Si(CH3)(CHCH2)* → SiCH3* + CH2CH* on the Al/Cu-terminated θ-CuAl2(101) surface
functional: optB88-vdW//rev-vdW-DF2
remark: the same calculation in rev-vdW-DF2 missed its lab check; the surface itself rearranges
activation energy from the adsorbed reactant: 0.68 eV

O_3≡Si• defect near the SiO2/Si(001) interface (model 3), 3.6 Å into the amorphous SiO2 from interface 2, total charge 0, reaction: Si• + H2O → Si-OH + H
functional: r²SCAN+rVV10
remark: one path at one site in one model; the bonds that change differ from those named; the products have a lower arrangement; not checked against measurements
FS energy referenced to the separated reactants, neutral dangling bond and gas-phase H2O: -0.89 eV

clean Cu2O(111) surface, C atom (bonded to H and 2 O) of intact adsorbed HCOOH, areal coverage of 0.81 per square nanometer
functional: r²SCAN+rVV10
remark: another termination may be more stable; the surface is metastable, as it has a lower form; partly dissociated, with a bond stretched by over 18%; includes a rearrangement of the slab
internuclear distance of the carbon-hydrogen bond: 1.10 Å
distance from C to its nearest bonded O neighbour: 1.25 Å
distance from C to its farthest bonded O neighbor: 1.27 Å
height above the topmost non-hydrogen atom of the adsorbate-free surface: 2.2 Å

monoclinic hafnium oxide, Y_Hf–Cu_i center, charge +1, spin 1/2, about C1 symmetry, nucleus: O with 1 Cu at 1.91 Å, 2 Hf at 2.10 to 2.18 Å and 1 Y at 2.26 Å, 1.91 Å from the atom with the most spin
functional: DD-PBE0 on HSE06 geometries
isotropic hyperfine interaction with the oxygen-17 nucleus: -38.7 MHz
electron–nuclear dipolar coupling constant T for ¹⁷O (A∥ = A_iso + 2T): -16.7 MHz
¹⁷O quadrupole coupling constant: -3.92 MHz
Voronoi spin population of the atom: 0.093 electrons

a Si vacancy near the interface of Si4O5N2 on Si(001), 3.4 Å into the Si from interface 1, at a site bonded to 4 Si
functional: HSE06
remark: one site in one model
total spin magnetization in charge state -2: 0.00 μ_B
shortest Si···Si separation across the vacancy, charge state -2: 2.63 Å

ordered Hf0.5Zr0.5O2 (Pc), Sc_Hf–Ta_Hf center, polar orthorhombic phase, Hf and Zr in alternate (001) planes, charge -1, spin 1/2, about C1 symmetry, nucleus: Sc with 7 O at 2.07 to 2.39 Å, part of the defect, 3.52 Å from the atom with the most spin
functional: r²SCAN on HSE06 geometries
remark: not checked against measurements
⁴⁵Sc quadrupolar coupling constant C_Q: -13.0 MHz

the reaction Zr(N(CH3)2)3Cp(g) + 2 SiH4(g) → ZrSi2(s) + 3 CH3NCH2(g) + 5/2 C2H4(g) + 3 H2(g)
functional: rev-vdW-DF2
remark: this method missed its lab check, putting depositions too far uphill
ΔE_elec of reaction: 3.62 eV
free energy change of the reaction at 200 °C, 1 bar of each gas: -0.41 eV
free energy change of the reaction at 300 °C, 1 bar of each gas: -1.19 eV
free energy change of the reaction at 400 °C, 1 bar of each gas: -1.97 eV

β-ZrF4(100) with one added ZrF4 unit, reaction Zr* + 4 F* + 3 CF3COOH(g) → ZrF(CF3COO)3(g) + 3 HF(g) at the added Zr atom (originally bonded to 6 F), 1.54 nm² cell
functional: RPBE//r²SCAN+rVV10
remark: r2SCAN+rVV10 missed its lab check on which materials etch
overall energy of reaction per atom etched: 1.12 eV

gas-phase ligand exchange Ti(N(CH3)2)2Cl2 + AlH3 → TiH(N(CH3)2)2Cl + AlH2Cl
functional: r²SCAN-D4 on a saddle from the learned potential OrbMol-v2
remark: not checked against measurements; DFT didn't confirm this saddle
ΔE_el(separated reactants → TS) for step 1 of 2 on the singlet potential energy surface: -72.0 kJ/mol

elementary step SiH2Cl2* → SiH2Cl* + Cl* on the Si termination of NiSi2(111) at 15.6 nm⁻² Ni precoverage, surface cell area 1.15 nm²
functional: rev-vdW-DF2
remark: this method missed its lab check on clean surfaces' barriers; it binds differently on the clean surface
ΔE_a,app (covered − clean), with gas-phase reference states: -1.83 eV

SiBrI3* → SiI3* + Br* on the Si-terminated Mo5Si3(110) surface
functional: RPBE//rev-vdW-DF2
activation energy from the adsorbed reactant: 0.49 eV
E_TS − E(gas-phase reactant): -0.19 eV

amorphous In-Ga-Zn oxide (In:Ga:Zn = 3:2:1), Zn atom (bonded to 4 O; 3.68 Å from the defect) at interstitial H (charge -1; as a hydroxyl; nearest metals In at 2.6 Å, Ga at 2.6 Å, In at 2.6 Å, In at 2.6 Å and Ga at 2.9 Å)
functional: LAK on r²SCAN geometries
remark: such values missed their lab check; a learned potential made the glass; it may ionize in a larger cell; metals trap two of the electrons, and in HSE06 such forms are almost never as stable as charge +1
⁶⁷Zn NQCC (C_Q): 18.9 MHz